First-principles data

Task: estimate the rev-vdW-DF2 result for a two-dimensional (2D) nanosheet of BN.
Answer: computed band gap 4.29 eV

Task: estimate the PBE result for ZrHfSO in P3m1 (1/1 superlattice).
Answer: volume per atom 14.8 Å³/atom

Q: What does PBEsol give for Pd₂PtMnFe₄ in Pmmm (1/1 superlattice)?
A: The mean nearest-neighbour (NN) distance of manganese for a coordination number of 12 is 2.577 Å.

Task: estimate the LDA result for AlCuPtAg in P4/mmm (1/1 superlattice).
Answer: volumetric mass density 11.80 g/cm3, mean NN distance 2.624 Å, lattice constant a 3.888 Å, unit cell dimension c 7.323 Å, mean nearest-neighbour (NN) distance of platinum for a coordination number of 12 2.657 Å and mean nearest-neighbour (NN) distance of silver for a coordination number of 12 2.737 Å